crystal  symmetry  method  maximum thickness-shear-mode (TSM) coupling coefficient k² [%]  largest effective e31 of a substrate-clamped film [C m⁻²]  maximum thin-film energy harvesting figure of merit [GPa]
TeF4  P212121  r²SCAN+rVV10 and r²SCAN  3.8  0.35  0.7
KPrGeSe4  P21  r²SCAN+rVV10 and r²SCAN  1.6  0.17  0.37
CaLa3Co2O8  Cm  r²SCAN+U and HSE06  0.3  0.28  0.41
Ta2FePtSn2  I-42d  r²SCAN  7.6  1.77  10.9
CuAu-ordered CuInS2  P-4m2  r²SCAN  2.7  0.34  1.0
Ag2GeS3  Cmc21  r²SCAN  3.0  0.29  1.0
GaCrSbO6  P42nm  r²SCAN+U and HSE06  0.3  0.30  0.48
Mg2VO3(PO4)  Cm  r²SCAN  20.8  1.73  19.1
Ca4TbO(BO3)3  Cm  r²SCAN  7.8  0.73  5.6
ordered AgAlTe0.5S1.5  C2  r²SCAN  4.4  0.38  1.9
Hf2Pt2AlSb  I-42d  r²SCAN  0.4  0.23  0.32
chalcopyrite ZnSiAs2  I-42d  r²SCAN  0.2  0.16  0.2
CsB3O5  P212121  r²SCAN  0.9  0.13  0.29
K5Pr4Si4O16F  I-4  r²SCAN  0.1  0.20  0.41
Ca2CuRh3O8  Cm  PBEsol+U  19.9  1.80  15.8
Ba2YInTe5  Cmc21  r²SCAN+rVV10 and r²SCAN  0.9  0.28  0.64
Ca2MgAs2  Cmc21  r²SCAN+rVV10 and r²SCAN  6.1  0.69  3.4
MgIn2Te2Se2  C2  r²SCAN+rVV10 and r²SCAN  2.1  0.22  0.55
BaSiB2Se6  P1  r²SCAN  6.3  0.56  3.2
ordered GeTe0.5Se0.5  Pmc21  r²SCAN+rVV10 and r²SCAN  49.5  6.11  21.1
BeZnSn2As4  I-4  r²SCAN  0.1  0.08  0.1
CdSnP2 chalcopyrite  -  r²SCAN+rVV10 and r²SCAN  0.3  0.13  0.1
Sc2P3N7  P-421m  r²SCAN  2.0  0.57  2.5
huntite-type HoAl3(BO3)4  -  r²SCAN  10.7  1.53  26.7